{"compound": "Ti(NMe2)4 adsorbed on hydroxylated rutile SnO2(110), with 4.7 terminal OH and 4.7 bridging OH per nm²", "system": "associative (non-dissociative) adsorption at 0.78 nm⁻²", "method": "RPBE-D3//r2SCAN+rVV10", "remark": "not checked against measurements; the gap nearly closes, so it's sensitive to the cell and method; depends on the slab's thickness; at best metastable, as a reacted form is lower in r2SCAN+rVV10", "binding energy to the surface (negative if bound) [eV]": -0.91}